Calculated properties

| crystal | space group | theory | result |
|---|---|---|---|
| C12H12F5NO4Ti | P-1 | r2SCAN+rVV10 | C 2p orbital occupancy per atom 2.5; band center ε_2p − E_VBM of occupied C states -5.71 eV; O 2p orbital occupancy per atom 4.7; band center ε_2p − E_VBM of occupied O states -3.50 eV; F 2p orbital occupancy per atom 5.2; band center ε_2p − E_VBM of occupied F states -6.52 eV |
| Y2Cu2Ga3 | Cmcm | r2SCAN meta-GGA | Y 4d orbital occupancy per atom 2.1; centroid of the occupied Y 4d PDOS (EF = 0) -2.11 eV; Cu 3d orbital occupancy per atom 9.7; centroid of the occupied Cu 3d PDOS (EF = 0) -3.09 eV; Ga 4s orbital occupancy per atom 1.1; centroid of the occupied Ga 4s PDOS (EF = 0) -6.56 eV |
| SrCuGa2Si | Imm2 | r2SCAN meta-GGA | Si 3p orbital occupancy per atom 3.3; centroid of the occupied Si 3p PDOS (EF = 0) -3.24 eV |
| Ag2MnF6 | P42/mnm | r2SCAN+U | Ag 4d orbital occupancy per atom 9.9; band center ε_4d − E_VBM of occupied Ag states -0.78 eV; Mn 3d orbital occupancy per atom 4.6; band center ε_3d − E_VBM of occupied Mn states -5.03 eV; F 2p orbital occupancy per atom 5.6; band center ε_2p − E_VBM of occupied F states -4.16 eV |
| Y3IrPt2Sn3 | P-62m | r2SCAN meta-GGA | Y 4d orbital occupancy per atom 2.1; centroid of the occupied Y 4d PDOS (EF = 0) -2.62 eV; Ir 5d orbital occupancy per atom 8.1; centroid of the occupied Ir 5d PDOS (EF = 0) -2.69 eV; Pt 5d orbital occupancy per atom 9.0; centroid of the occupied Pt 5d PDOS (EF = 0) -3.45 eV |
| Mg5Au4Ga | P4/mmm | r2SCAN meta-GGA | Au 5d orbital occupancy per atom 9.8; centroid of the occupied Au 5d PDOS (EF = 0) -5.08 eV; Ga 4s orbital occupancy per atom 1.6; centroid of the occupied Ga 4s PDOS (EF = 0) -6.12 eV; Ga 4p orbital occupancy per atom 3.0; centroid of the occupied Ga 4p PDOS (EF = 0) -3.07 eV |
| VPtGe | P21/m | r2SCAN meta-GGA | Ge 4p orbital occupancy per atom 2.9; centroid of the occupied Ge 4p PDOS (EF = 0) -4.35 eV |
| Ag2InAl2 | P4/mbm | r2SCAN meta-GGA | Ag 4d orbital occupancy per atom 9.7; centroid of the occupied Ag 4d PDOS (EF = 0) -5.75 eV; In 5s orbital occupancy per atom 1.3; centroid of the occupied In 5s PDOS (EF = 0) -4.94 eV; In 5p orbital occupancy per atom 1.9; centroid of the occupied In 5p PDOS (EF = 0) -3.83 eV |
| LaYAl2 | Fm-3m | r2SCAN meta-GGA | Al 3p orbital occupancy per atom 2.0; centroid of the occupied Al 3p PDOS (EF = 0) -1.85 eV |
| CdReO4I | C2/m | r2SCAN meta-GGA | Cd 4d orbital occupancy per atom 10; band center ε_4d − E_VBM of occupied Cd states -7.78 eV; Re 5d orbital occupancy per atom 3.9; band center ε_5d − E_VBM of occupied Re states -6.29 eV; O 2p orbital occupancy per atom 4.8; band center ε_2p − E_VBM of occupied O states -4.22 eV |
| NaAgCu2Cl4 | I-42m | r2SCAN meta-GGA | Ag 4d orbital occupancy per atom 9.9; band center ε_4d − E_VBM of occupied Ag states -3.36 eV; Cu 3d orbital occupancy per atom 9.9; band center ε_3d − E_VBM of occupied Cu states -0.73 eV; Cl 3p orbital occupancy per atom 5.6; band center ε_3p − E_VBM of occupied Cl states -4.68 eV |
| V6Cr5Rh | Immm | r2SCAN meta-GGA | V 3d orbital occupancy per atom 3.9; centroid of the occupied V 3d PDOS (EF = 0) -1.73 eV; Cr 3d orbital occupancy per atom 5.2; centroid of the occupied Cr 3d PDOS (EF = 0) -1.69 eV; Rh 4d orbital occupancy per atom 8.2; centroid of the occupied Rh 4d PDOS (EF = 0) -3.79 eV |